O dangling bond (backed by one Si) near the interface of SiO2 on Si0.75Ge0.25(110) strained to Si, 5.8 Å from interface 1 on the amorphous SiO$_2$ side by HISS (remark: one site in one model; one charge is only metastable; the same calculation in HSE06 missed its lab check) -> trap energy E$_T$ − E$_V$ for the 0/-1 transition, with respect to the Si$_{0.75}$Ge$_{0.25}$ valence band -0.45 eV